Calculated properties

Ag1 Li3 Se2 [Ibam] by hybrid DFT (HSE06) -> volume per atom 20 Å3/atom